Computed values

Task: estimate the r2SCAN+rVV10 result for the reaction HfCp(NMe2)3 → C11H22HfN3* + H* (by C-H scission; HfCp(NMe2)3 = (cyclopentadienyl)tris(dimethylamido)hafnium) at a full inhibitor layer of benzotriazole (bound by benzotriazole → C6H5N3*; 2.0 per nm²) on clean W(110) (A = 1.48 nm² per cell) (remark: not checked against measurements; a product has no bond to the surface, and might desorb).
Answer: reaction energy (from the separated reactants to the adsorbed products) -0.49 eV